Computed values

Formula & Symmetry & System & Theory & Result \\
\hline
Pd5Au & C2/m & (100) surface, 4.5 Å film & AM05 & density of states within about 0.2 eV of the Fermi level 2.207 states/eV per atom \\
rhombohedral Co$_4$NiCu$_2$ & R3m & - & WC & density of states within about 0.2 eV of the Fermi level 0.921 states/eV per atom; spin polarisation near the Fermi level -64.15 %; largest spin moment on one atom 1.640 μB \\